First-principles data

When the reaction Cu(hfac)(vtms)(g) + 8/3 NH3(g) → Cu(s) + vtms(g) + 3/2 C2H2(g) + 2 CO(g) + 4/3 N2(g) + 6 HF(g) (hfac: hexafluoroacetylacetonate, vtms: vinyltrimethylsilane, SiC5H12) is calculated with CCSD(T) with measured sublimation enthalpies, the change in enthalpy on reaction, ΔH, at 298 K is 2.44 eV.

We ran ωB97M-V with measured sublimation enthalpies on the reaction Rh(hfac)(CO)2(g) + 5/2 H2(g) → Rh(s) + 2 CF3CHO(g) + 2 CO(g) + CH4(g) (hfac: hexafluoroacetylacetonate) (remark: this method missed its lab check) and found that its change in enthalpy on reaction, ΔH, at 298 K is -0.15 eV.

When the reaction Ru(cymene)(chd)(g) + 5/2 (CH3)3CNH2(g) → Ru(s) + 47/4 C2H4(g) + 5/2 HCN(g) (chd: 1,3-cyclohexadiene, cymene: p-cymene) is calculated with CCSD(T) with measured sublimation enthalpies, the change in enthalpy on reaction, ΔH, at 298 K is 11.61 eV.

We ran ωB97M(2) with measured sublimation enthalpies on the reaction Ni(tmeda)Cl2(g) + 4/7 N2O(g) → Ni(s) + 6/7 tmeda(g) + 2/7 HCN(g) + 4/7 CO(g) + 4/7 N2(g) + 2 HCl(g) (tmeda: tetramethylethylenediamine) (remark: the same calculation in ωB97M-V missed its lab check) and found that its change in enthalpy on reaction, ΔH, at 298 K is 0.76 eV.

When the reaction 2 MoOCl4(g) + 2/3 Si3H8(g) → MoSi2(s) + MoO2Cl2(g) + 3 Cl2(g) + 8/3 H2(g) is calculated with ωB97M(2) with measured sublimation enthalpies and rev-vdW-DF2's formation energy of the solid (remark: the same calculation in ωB97M-V missed its lab check), the change in enthalpy on reaction, ΔH, at 298 K is 3.37 eV.

When the reaction Ti(C6H6)2(g) + 2 SiH3Cl(g) → TiSi2(s) + 2 C6H6(g) + 2 H2(g) + 2 HCl(g) is calculated with ωB97M(2) with measured sublimation enthalpies and rev-vdW-DF2's formation energy of the solid (remark: the same calculation in ωB97M-V missed its lab check), the change in enthalpy on reaction, ΔH, at 298 K is -0.60 eV.

When the reaction MoO2I2(g) + 7/3 BH3(g) → Mo(s) + 1/3 BI3(g) + 2 BH2OH(g) + HI(g) is calculated with ωB97M-V with measured sublimation enthalpies (remark: this method missed its lab check), the change in enthalpy on reaction, ΔH, at 298 K is -4.48 eV.

When the reaction Ir(hfac)(CO)2(g) + O2(g) → Ir(s) + CF3CHO(g) + 3/2 CF2O(g) + 7/2 CO(g) (hfac: hexafluoroacetylacetonate) is calculated with CCSD(T) with measured sublimation enthalpies, the change in enthalpy on reaction, ΔH, at 298 K is -1.83 eV.

We ran CCSD(T) with measured sublimation enthalpies and rev-vdW-DF2's formation energy of the solid on the reaction Ru(EtCp)2(g) + AlH3(N(CH3)3)(g) → RuAl(s) + 3/2 CH3CCH(g) + 23/4 C2H4(g) + HCN(g) and found that its change in enthalpy on reaction, ΔH, at 298 K is 5.44 eV.